Computed values

HSE12 run on Ba2NiGe [R3m], using the Ba2PdGe cell parameters finished: near-Fermi-level density of states (DOS, window half-width ≈ 0.2 eV) = 0.396 states/eV per atom, average vF = 3.927 10⁵ m/s
GGA-PBEsol run on ScPtPd2 [P4/mmm] finished: calculated band gap Eg = 0.0 eV
GGA-PBEsol run on MgSr2Al7 [P-4m2] finished: E_form = -0.2 eV atom⁻¹
HISS run on LuScAl4S8 [C2/m] finished: V/N = 19 Å³/atom